First-principles data

When K2ScTlCl6 (R3) (R3 configuration, 30% heteroatomic pairs) is calculated with r²SCAN, the formation energy is -2.12 eV per atom.
When NiAgCu2 (P2/m) is calculated with r²SCAN (remark: doubtful: it includes the strain energy of another functional's geometry), the formation energy is 0.18 eV per atom.
We ran PET-OMat-S (machine-learned potential) on Pb3Ge2SSe4 (R3m) and found that its formation energy is -0.40 eV per atom.
When Pb3Sn3S2Te4 (P4mm) is calculated with WC (remark: doubtful: it includes the strain energy of another functional's geometry), the formation energy is -0.33 eV per atom.
We ran r²SCAN on TiNbC (P3m1) (P3m1 order with 25% unlike pairs) and found that its formation energy is -0.67 eV per atom.
When MnRhPdGa (F-43m) is calculated with PBEsol, the formation energy is -0.45 eV per atom.
When CaNa2I4 (C2/m) is calculated with PET-MAD-S 1.6 (machine-learned potential), the formation energy is -1.73 eV per atom.
When Ag2Cu2Zn (R-3m) is calculated with HSE06, the formation energy is 0.03 eV per atom.
When BaIr2Ga5 (Immm) is calculated with r²SCAN, the formation energy is -0.57 eV per atom.
When Ce2STeH2 (P-3m1) is calculated with SevenNet-l3i5 (machine-learned potential), the formation energy is -1.29 eV per atom.
We ran PBEsol on Mn2HfZr2S8 (C2/m) and found that its formation energy is -1.23 eV per atom.
When Mn5PtCo6 (Cmmm) is calculated with r²SCAN, the formation energy is -0.18 eV per atom.
When In2Ga2SSe5 (Cm) is calculated with PET-MAD-S 1.6+D3(BJ) (machine-learned potential), the formation energy is -0.64 eV per atom.
We ran r²SCAN-L on Mg2Ge2SbPAs2 (P1) (remark: doubtful: it includes the strain energy of another functional's geometry) and found that its formation energy is -0.27 eV per atom.
When NaAu3ZrTe4 (Ima2) is calculated with WC (remark: doubtful: it includes the strain energy of another functional's geometry), the formation energy is -0.38 eV per atom.
When C6H14AuN4O12 (P-1) is calculated with rVV10, the formation energy is -0.80 eV per atom.